Simulation summary

Task: estimate the GGA-PBEsol result for Ag1 Cu2 In1 (P-6m2).
Answer: lowest optical phonon at the zone centre (negative if imaginary) 87.09 cm⁻¹

Q: What does GGA-PBEsol give for Ba (Im-3m) (P = 4.5 GPa)?
A: The lattice constant a is 4.378 Å, the density is 5.436 g/cm³, the mean distance to the nearest neighbour is 3.791 Å, the shortest distance from Ba to its first shell of neighbours is 3.791 Å, the longest distance from Ba to its first shell of neighbours is 3.791 Å and the change in volume is -27.90 %.
When Ba (Im-3m) at ambient pressure is measured, the density is 3.65 g/cm³ (293 K). When Ba (bcc, Im-3m) at ambient pressure is measured, a = 5.01 Å (298 K).